| compound | symmetry | system | theory | result |
|---|---|---|---|---|
| Sb4SeS | P-3m1 | on the lattice of Bi4SeS | hybrid DFT (HSE06) | density of electronic states g(E) within roughly 0.4 eV on either side of the Fermi level 0.466 states/eV per atom |
| Ag₅In₂ | #66 | - | WC | density of electronic states g(E) within roughly 0.4 eV on either side of the Fermi level 0.315 states/eV per atom |
| C₇Ge₄Sn | #156 | - | TASK | density of electronic states g(E) within roughly 0.4 eV on either side of the Fermi level 0.152 states/eV per atom |
| Sn₂Ta | #70 | - | DFT (r2SCAN) | density of electronic states g(E) within roughly 0.4 eV on either side of the Fermi level 0.474 states/eV per atom; isotropic shear modulus μ (Hill approximation) 54.32 GPa; isotropic Young's modulus in the Voigt–Reuss–Hill (VRH) scheme 140.2 GPa; Poisson's ratio from the Hill-averaged bulk and shear moduli 0.291; isotropic aggregate V_P 4.215 km s⁻¹; v_t (polycrystal) 2.290 km s⁻¹ |
| AlSb₃Te₄Y₈ | #166 | - | DFT (r2SCAN) | density of electronic states g(E) within roughly 0.4 eV on either side of the Fermi level 0.318 states/eV per atom |
| O₅Os₄ | #63 | - | DFT (PBEsol) | density of electronic states g(E) within roughly 0.4 eV on either side of the Fermi level 0.599 states/eV per atom; isotropic shear modulus μ (Hill approximation) 75.40 GPa; isotropic Young's modulus in the Voigt–Reuss–Hill (VRH) scheme 201.5 GPa; Poisson's ratio from the Hill-averaged bulk and shear moduli 0.336; isotropic aggregate V_P 4.852 km s⁻¹; v_t (polycrystal) 2.412 km s⁻¹ |
| Ni₂NpSi₂ | #139 | (110) plane strained biaxially by +0.75% | mBEEF | density of electronic states g(E) within roughly 0.4 eV on either side of the Fermi level 0.963 states/eV per atom; spin polarization near the Fermi level -2.12 %; largest local spin magnetic moment μ_spin 3.402 Bohr magnetons |
| NbS₈Ta₂Ti | #10 | - | r²SCAN-L | density of electronic states g(E) within roughly 0.4 eV on either side of the Fermi level 0.498 states/eV per atom |
| Cd6SnS3Se4 | Cm | -1% biaxial strain in the (001) plane | BLYP | density of electronic states g(E) within roughly 0.4 eV on either side of the Fermi level 0.074 states/eV per atom |
| Al₇CoNb₂Ti₂ | #44 | - | DFT (r2SCAN) | density of electronic states g(E) within roughly 0.4 eV on either side of the Fermi level 0.507 states/eV per atom; spin polarization near the Fermi level -8.47 %; largest local spin magnetic moment μ_spin 1.580 Bohr magnetons |
| AlAuIn₅N₇ | #160 | - | DFT (r2SCAN) | density of electronic states g(E) within roughly 0.4 eV on either side of the Fermi level 0.203 states/eV per atom |
| C₂In₂Sc₃Zr | #164 | - | DFT (r2SCAN) | density of electronic states g(E) within roughly 0.4 eV on either side of the Fermi level 0.472 states/eV per atom |